DFT results

compound, space group, method, D(E) averaged from about 0.2 eV below to about 0.2 eV above EF [states/eV per atom], mean Fermi velocity ⟨vF⟩ [10⁵ m/s]
Hf-Au-Zn compound HfAu₂Zn, P4/mmm, HISS, 0.465, 7.077